HfHgNi4 [F-43m] by hybrid DFT (HSE06) → D(E) averaged from about 0.2 eV below to about 0.2 eV above E_F 0.498 states/eV per atom, Hill shear modulus 73.63 GPa, E_VRH 195.1 GPa, single-crystal elastic constant C11 268.1 GPa, single-crystal elastic constant C12 143.9 GPa, single-crystal elastic constant C44 82.52 GPa
Y3IrZn2 [P4/mmm] by PBEsol+SOC → D(E) averaged from about 0.2 eV below to about 0.2 eV above E_F 0.731 states/eV per atom